Simulation summary

Rb3InS3 in C2/m by r2SCAN + spin-orbit coupling -> SOC-induced valence-band spin splitting 0.00 meV, linear-in-k valence-band spin-splitting parameter 0.00 eV Å, conduction-band spin splitting 0.00 meV, coefficient α of the linear-in-k spin splitting in the conduction band 0.00 eV Å
Sr2V2O7 in C2/m by r2SCAN + spin-orbit coupling -> SOC-induced valence-band spin splitting 0.00 meV, linear-in-k valence-band spin-splitting parameter 0.00 eV Å, conduction-band spin splitting 0.00 meV, coefficient α of the linear-in-k spin splitting in the conduction band 0.00 eV Å
SrGa$_2$B$_2$O$_7$ in Cmcm, #63 by r2SCAN + spin-orbit coupling -> SOC-induced valence-band spin splitting 0.00 meV, linear-in-k valence-band spin-splitting parameter 0.00 eV Å, conduction-band spin splitting 0.00 meV, coefficient α of the linear-in-k spin splitting in the conduction band 0.00 eV Å
CaP$_7$ in P2$_1$/c, #14 by r2SCAN + spin-orbit coupling -> SOC-induced valence-band spin splitting 0.00 meV, linear-in-k valence-band spin-splitting parameter 0.00 eV Å, conduction-band spin splitting 0.00 meV, coefficient α of the linear-in-k spin splitting in the conduction band 0.00 eV Å
PS$_3$F in Pc, #7 by r2SCAN + spin-orbit coupling -> SOC-induced valence-band spin splitting 3 meV, conduction-band spin splitting 1 meV
KUSiO$_5$(OH) in P2$_1$, #4 by r2SCAN + spin-orbit coupling -> SOC-induced valence-band spin splitting 0.00 meV, conduction-band spin splitting 0.00 meV
Ca$_5$Ga$_2$As$_6$ in Pbam, #55 by r2SCAN + spin-orbit coupling -> SOC-induced valence-band spin splitting 0.00 meV, linear-in-k valence-band spin-splitting parameter 0.00 eV Å, conduction-band spin splitting 0.00 meV, coefficient α of the linear-in-k spin splitting in the conduction band 0.00 eV Å
Li$_2$Zr$_2$CoIrSn$_2$ in P$\bar{4}$m2, #115 by r2SCAN + spin-orbit coupling -> SOC-induced valence-band spin splitting 0.00 meV, linear-in-k valence-band spin-splitting parameter 0.05 eV Å, conduction-band spin splitting 28 meV, coefficient α of the linear-in-k spin splitting in the conduction band 0.17 eV Å
Rb$_4$AuCl$_3$ in Cmmm, #65 by r2SCAN + spin-orbit coupling -> SOC-induced valence-band spin splitting 0.00 meV, linear-in-k valence-band spin-splitting parameter 0.00 eV Å, conduction-band spin splitting 0.00 meV, coefficient α of the linear-in-k spin splitting in the conduction band 0.00 eV Å
BaZn3In2O7 in P63mc by r2SCAN + spin-orbit coupling -> SOC-induced valence-band spin splitting 0.00 meV, conduction-band spin splitting 0.00 meV
RbRaNbS$_4$ in P2$_1$/m, #11 by r2SCAN + spin-orbit coupling -> SOC-induced valence-band spin splitting 0.00 meV, linear-in-k valence-band spin-splitting parameter 0.00 eV Å, conduction-band spin splitting 0.00 meV, coefficient α of the linear-in-k spin splitting in the conduction band 0.00 eV Å
Rb$_2$Cd$_2$SeS$_2$ in C2/m, #12 by r2SCAN + spin-orbit coupling -> SOC-induced valence-band spin splitting 0.00 meV, linear-in-k valence-band spin-splitting parameter 0.00 eV Å, conduction-band spin splitting 0.00 meV, coefficient α of the linear-in-k spin splitting in the conduction band 0.00 eV Å
LiAgZnF4 in Imma by r2SCAN + spin-orbit coupling -> SOC-induced valence-band spin splitting 0.00 meV, linear-in-k valence-band spin-splitting parameter 0.00 eV Å, conduction-band spin splitting 0.00 meV, coefficient α of the linear-in-k spin splitting in the conduction band 0.00 eV Å
Lu(OH)$_2$Br in Pnma, #62 by r2SCAN + spin-orbit coupling -> SOC-induced valence-band spin splitting 0.00 meV, linear-in-k valence-band spin-splitting parameter 0.00 eV Å, conduction-band spin splitting 0.00 meV, coefficient α of the linear-in-k spin splitting in the conduction band 0.00 eV Å
KAlH$_2$ in Cmcm, #63 by r2SCAN + spin-orbit coupling -> SOC-induced valence-band spin splitting 0.00 meV, linear-in-k valence-band spin-splitting parameter 0.00 eV Å, conduction-band spin splitting 0.00 meV, coefficient α of the linear-in-k spin splitting in the conduction band 0.00 eV Å
Ac$_2$CdOsO$_8$ in P$\bar{1}$, #2 by r2SCAN + spin-orbit coupling -> SOC-induced valence-band spin splitting 0.00 meV, linear-in-k valence-band spin-splitting parameter 0.00 eV Å, conduction-band spin splitting 0.00 meV, coefficient α of the linear-in-k spin splitting in the conduction band 0.00 eV Å
Ba$_3$Al$_2$HfO$_8$ in P$\bar{3}$m1, #164 by r2SCAN + spin-orbit coupling -> SOC-induced valence-band spin splitting 0.00 meV, linear-in-k valence-band spin-splitting parameter 0.00 eV Å, conduction-band split-off energy 0.16 eV, conduction-band spin splitting 0.00 meV, coefficient α of the linear-in-k spin splitting in the conduction band 0.00 eV Å
LaGaO$_3$ in I4/mcm, #140 by r2SCAN + spin-orbit coupling -> SOC-induced valence-band spin splitting 0.00 meV, linear-in-k valence-band spin-splitting parameter 0.00 eV Å, conduction-band spin splitting 0.00 meV, coefficient α of the linear-in-k spin splitting in the conduction band 0.00 eV Å
K3LiPb3O8 in R-3m by r2SCAN + spin-orbit coupling -> SOC-induced valence-band spin splitting 0.00 meV, linear-in-k valence-band spin-splitting parameter 0.00 eV Å, conduction-band spin splitting 0.00 meV, coefficient α of the linear-in-k spin splitting in the conduction band 0.00 eV Å
ThRuH$_6$ in R$\bar{3}$m, #166 by r2SCAN + spin-orbit coupling -> SOC-induced valence-band spin splitting 0.00 meV, linear-in-k valence-band spin-splitting parameter 0.00 eV Å, conduction-band spin splitting 0.00 meV, coefficient α of the linear-in-k spin splitting in the conduction band 0.00 eV Å
CsLiHfSe$_3$ in P2$_1$/m, #11 by r2SCAN + spin-orbit coupling -> SOC-induced valence-band spin splitting 0.00 meV, linear-in-k valence-band spin-splitting parameter 0.00 eV Å, conduction-band spin splitting 0.00 meV, coefficient α of the linear-in-k spin splitting in the conduction band 0.00 eV Å
tetragonal Rb$_2$KInF$_6$ by r2SCAN + spin-orbit coupling -> SOC-induced valence-band spin splitting 0.00 meV, linear-in-k valence-band spin-splitting parameter 0.00 eV Å, conduction-band spin splitting 0.00 meV, coefficient α of the linear-in-k spin splitting in the conduction band 0.00 eV Å
RbTlAu$_2$Se$_2$ in Amm2, #38 by r2SCAN + spin-orbit coupling -> SOC-induced valence-band spin splitting 0.00 meV, conduction-band spin splitting 150 meV, coefficient α of the linear-in-k spin splitting in the conduction band 0.92 eV Å
Zn$_2$(SO$_3$)(SO$_4$) in P$\bar{1}$, #2 by r2SCAN + spin-orbit coupling -> SOC-induced valence-band spin splitting 0.00 meV, linear-in-k valence-band spin-splitting parameter 0.00 eV Å, conduction-band spin splitting 0.00 meV, coefficient α of the linear-in-k spin splitting in the conduction band 0.00 eV Å